First-principles data

the reaction cyclo[C(CH2)CHCHCHCHCH]* → cyclo[C(CH)CHCHCHCHCH]* + H* on Mo(110) by r2SCAN+rVV10//rev-vdW-DF2 (remark: the same calculation in rev-vdW-DF2 missed its lab check) => activation barrier from the adsorbed reactant 0.87 eV
the reaction CH2CC* → CHCC* + H* on Ru(10-11) by r2SCAN+rVV10//rev-vdW-DF2 (remark: the same calculation in rev-vdW-DF2 missed its lab check) => activation barrier from the adsorbed reactant 0.49 eV